Computed values

According to HSE06 on r²SCAN geometries, an O atom (bonded to 1 In, 1 Ga and 1 Zn; 3.90 Å from the defect) at interstitial H (charge -1; as a hydroxyl; nearest metals Zn at 2.5 Å, Ga at 2.5 Å, Ga at 2.6 Å, Ga at 2.8 Å and Ga at 3.2 Å) in a-In–Ga–Zn–O with cation ratio In:Ga:Zn = 2:3:1 (remark: such values missed their lab check; a learned potential made the glass; metals trap two of the electrons, and in HSE06 such forms are almost never as stable as charge +1) has a quadrupole coupling C_Q of ¹⁷O of -5.39 MHz. According to PBEsol ΔSCF on r²SCAN+rVV10 geometries, a Cl atom (in Cl3Hf; bonded to Hf, and to Hf of the surface) of the adsorbed product of the step O-H* + HfCl4 → O-HfCl3* + HCl on a-HfO2 (6.7 OH/nm²) (coverage 0.84 per nm²) (remark: not checked against measurements; one small patch, and a learned potential made the glass; the product may have lower forms) has a core-level Cl 2p3/2 binding-energy shift (relative to Cl bonded to Hf in gaseous HfCl4) of -2.88 eV. At the r²SCAN on r²SCAN+rVV10 geometries level, a surface Mg atom (bonded to 5 O, and to O of the adsorbate; 0.1 Å above the adsorbate-free surface's top heavy atom; one of 2 alike) beside adsorbed atomic O on clean MgO(100) (coverage 0.71 per nm²) shows a Bader charge of Mg (ground state) of 1.68 e and a Bader charge of Mg (with the core hole, counting its charge) of 2.27 e. According to optB88-vdW//rev-vdW-DF2, NH3/Ru(0001) with 1.3 preadsorbed C6H5C2H5 per nm² (1.59 nm² cell, PhEt: ethylbenzene) (remark: the same calculation in rev-vdW-DF2 missed its lab check on clean surfaces) has an adsorption energy (negative if bound) of -0.97 eV. At the PBEsol on rescaled r²SCAN geometries level, a free-standing 1.94 nm thick (100) film of RuAl (Pm-3m) (13 atomic layers, both faces Al-terminated, 300 K, current along [010]) (remark: not checked against measurements) shows a ballistic conductance per width (Fermi level shifted by -0.2 eV) of 30.7 G₀/nm, a ballistic conductance per width (Fermi level shifted by -0.1 eV) of 28.4 G₀/nm, a ballistic conductance per width (Fermi level shifted by +0.1 eV) of 22.6 G₀/nm and a ballistic conductance per width (Fermi level shifted by +0.2 eV) of 19.4 G₀/nm. According to DFT-r2SCAN, Mo substituting for Si at the coincidence interface of tetragonal MoSi2(110) with Ti(0001) (one antisite atom per 0.71 nm², matched at 4:9 surface cells, rotated by 0.1°, Ti strained by 2.8% and 2.5%) (remark: not checked against measurements; an idealized interface, with no sites tried inside the Ti; a lower, rearranged form isn't counted; the conductor would break within itself first) has a free-surface segregation energy from a substitutional site in bulk MoSi2 (negative if bound) (antisite atom on the MoSi2 fracture surface) of -3.01 eV. According to HSE06 ΔSCF on r²SCAN geometries, an O atom (neighbours Ga at 1.81 Å (which has 4 O), Ga at 1.92 Å (4 O), Ga at 1.94 Å (5 O); H at 2.26 Å; 2.26 Å from the defect) at an O vacancy holding one H (charge -1; as H on metal; the missing O was bonded to 3 Ga; nearest metals Ga at 1.3 Å, Ga at 1.8 Å, Ga at 2.5 Å, Ga at 3.0 Å and Ga at 3.1 Å) in am-Ga2O3 (remark: not checked against measurements; a learned potential made the glass; metals trap two of the electrons, and in HSE06 such forms are almost never as stable as charge +1; without the cell's charged background, about 0.2 eV higher per unit of positive charge) has a core-level O 1s binding-energy shift (relative to its element's mean in the defect-free film) of -0.48 eV. At the r²SCAN+rVV10 level, B-substituted wurtzite Al0.67Sc0.33N (2.08% cation-site substitution) (stress-free, one quasi-random Al31Sc16BN48 cell) shows a longitudinal sound speed along c at open circuit of 8.87 km/s. According to r²SCAN on r²SCAN+rVV10 geometries, the reaction Si-N + NH3 → Si-NH2 + H-N of one molecule with one Si-N bond in hydrogenated amorphous silicon carbonitride (SiCN:H) with 21% H (modelled as Si46N32C26H28) (mean over 3 typical bonds) (remark: barely checked against measurements; the glass is a bond-switching model; this glass's gap and easiest reactions may be those of defects; probably about 0.2 eV too low, to judge by coupled cluster on molecules; many such bonds gave no path; at some sites the attacked bond doesn't fully break; at some sites the search may have missed a lower form; at some sites a higher saddle may lie on the way; at some sites it includes the molecule's move from another atom, where it may react more easily) has an activation barrier (from the molecule's lowest state beside the bond) of 2.12 eV. According to transition-state theory on HSE06-D3(BJ)//r²SCAN+rVV10, methoxo(methyl)bis(methylcyclopentadienyl)hafnium adsorbed on a full inhibitor layer of (dimethylamino)trimethylsilane (bound by SiMe3(NMe2) + H* → SiC3H9* + C2H7N; 2.8 per nm²), less one molecule per cell, on a-SiO2 (4.1 OH/nm²) (1.45 nm² cell) (remark: not checked against measurements; one patch of a glass that a learned potential made; the slab has a lower form; with estimated vibrations) has a Arrhenius activation energy of molecular desorption (250 °C) of 0.93 eV, a log10 of the rate constant of molecular desorption in s⁻¹ (150 °C) of 7.7, a log10 of the rate constant of molecular desorption in s⁻¹ (250 °C) of 9.8 and a log10 of the rate constant of molecular desorption in s⁻¹ (350 °C) of 11.2. At the r²SCAN+rVV10 level, the etch step (*Si)SiF3 + HCl(g) → *SiH + SiClF3(g) (HCl breaking the last Si-Si back bond; once the site has reacted with 2 F2) on Si(100)-(2×1), with one F on each dimer atom (1.18 nm² cell) (remark: this method missed its lab check on barriers; may include the relief of strain in an etched pit) shows a reverse barrier (from the adsorbed products) of 2.85 eV. According to harmonic transition-state theory on optB88-vdW//rev-vdW-DF2, the reaction Al(CH3)2Cl* → Al(CH3)2* + Cl* on Al-terminated θ-CuAl2(001) precovered with 21.9 Cu per nm² (1.46 nm² cell) (remark: the same calculation in rev-vdW-DF2 missed its lab check on clean surfaces' barriers; the layer has a lower arrangement that the search missed; the barrier may be too high, as the path starts above the reactants' lowest state; the surface itself rearranges; counts from the reactant's rearranged layer; the top may be too high, as its layer is in a higher form than the reactant's; the layer is metastable) has a log10 of the reaction probability per collision from the gas (300 °C) of -0.3. According to ωB97M-V/C-PCM//B3LYP-D4, the aqueous cleavage of the Ge-H bond of GeH(GeH3)2-H (a cluster model of germanium) by F⁻ (4 further explicit waters, etchant at 1 mol/L, direct path with no adduct) (remark: this method missed its lab check; ωB97M-V's barriers for Ge and SiGe are far above those from measured etch rates) has a Gibbs energy barrier at 25 °C (largest rise from the reactants or any minimum reached first) of 169.5 kJ/mol and a log10 of the Eyring rate per bond in s⁻¹ (25 °C, 1 mol/L of etchant) of -16.9. According to HSE06+rVV10 on r²SCAN+rVV10 geometries, isolated In atom on suspended pristine single-layer h-BN (where it lands, in a periodic sheet of 72 atoms) has a highest filled level relative to the vacuum (on the atom's side) of -3.11 eV and a lowest empty level relative to the vacuum (on the atom's side) of -2.21 eV. At the ωB97M(2) with measured sublimation enthalpies and rev-vdW-DF2's formation energy of the solid level, the reaction Pt(acac)2(g) + SiH4(g) → PtSi(s) + 2 CH3C(O)CHCCH2(g) + H2(g) + 2 H2O(g) (acac: acetylacetonate) (remark: the same calculation in ωB97M-V missed its lab check) shows a reaction enthalpy at 298 K of 0.53 eV. At the DFT-HSE06 level, Hf on W's site beside a vacancy of S in free-standing monolayer 2H-WS2 (remark: not checked against measurements) shows a binding energy (positive if they attract) (between neutral defects) of 0.21 eV.